DFT results

When the initial uptake of Mo(CO)6 after the inhibitor pyrrole (100 Pa; a layer with a one-molecule gap in each cell wherever it stays) on clean W(110) vs. a-Si3N4 bearing 4.3 NH2/nm² and 4.3 NH/nm² (precursor partial pressure 10 Pa) is calculated with transition-state theory on rev-vdW-DF2//r2SCAN+rVV10 (no better than guessing on published processes) (remark: this method missed its lab check on sticking probabilities; first steps on ideal surfaces, not a film's selectivity; one patch of a glass that a learned potential made; the limits are for a further step that takes 1 s or no time; the slab has a lower form; this approach missed its lab check on selectivity; uptake on Si3N4 is rough; uptake on W(110) is rough), the lower bound on log10 of the ratio of uptake rates, W(110) to Si3N4, at 350 °C is 2.7 and the upper bound on log10 of the uptake-rate ratio, W(110) to Si3N4, at 350 °C is 5.5.